Computed values

| Crystal | Case | Method | Remark | ¹¹⁵In NQCC (C_Q) [MHz] |
|---|---|---|---|---|
| amorphous InGaZnO4 | In atom (bonded to 5 O; 2.27 Å from the defect) at an O vacancy (charge +2; the missing O was bonded to 3 In and 1 Zn; nearest metals Zn at 1.7 Å, In at 2.2 Å, In at 2.3 Å, Ga at 3.1 Å and Ga at 3.3 Å) | LAK on r2SCAN geometries | such values missed their lab check, which had only other elements; a learned potential made the glass; includes a lasting rearrangement of the glass | 217 |